Simulation summary

| Crystal | System | Functional | Remark | Result |
|---|---|---|---|---|
| InCl₃ on 2×1-reconstructed Si₀.₅Ge₀.₅(100) with both atoms of each dimer capped by one H | associative (non-dissociative) adsorption at 0.82 nm⁻² | r2SCAN+rVV10 | one random arrangement of the alloy; at best metastable, as a reacted form is lower in r2SCAN+rVV10 | distortion energy of the surface on adsorption 0.14 eV; deformation energy of the adsorbate 0.16 eV; interaction energy between the deformed adsorbate and the deformed surface -1.13 eV; change in nonlocal dispersion energy on adsorption -0.34 eV; adsorption ΔZPE 0.02 eV; highest harmonic wavenumber of the adsorbate 376 1/cm |
| Ta(NMe2)5 adsorbed on bare Ru(0001) | associative (non-dissociative) adsorption at 0.99 nm⁻² | r2SCAN+rVV10 | at best metastable, as a reacted form is lower in r2SCAN+rVV10 | distortion energy of the surface on adsorption 0.46 eV; deformation energy of the adsorbate 4.40 eV; interaction energy between the deformed adsorbate and the deformed surface -7.15 eV; change in nonlocal dispersion energy on adsorption -1.81 eV |
| 1,3-dimethylimidazol-2-ylidene adsorbed on bare Cu(111) | associative (non-dissociative) adsorption at 1.14 nm⁻² | r2SCAN+rVV10 | - | distortion energy of the surface on adsorption 0.24 eV; deformation energy of the adsorbate 0.13 eV; interaction energy between the deformed adsorbate and the deformed surface -2.14 eV; change in nonlocal dispersion energy on adsorption -0.49 eV |
| atomic H adsorbed on amorphous SiO2 with 4.1 Si-CH3 per nm² | coverage 0.69 per nm² | r2SCAN+rVV10 | one small patch, and a learned potential made the glass; at best metastable, as a reacted form is lower in r2SCAN+rVV10 | distortion energy of the surface on adsorption 0.00 eV; interaction energy between the deformed adsorbate and the deformed surface -0.09 eV; change in nonlocal dispersion energy on adsorption -0.05 eV; adsorption ΔZPE 0.04 eV; highest harmonic wavenumber of the adsorbate 319 1/cm |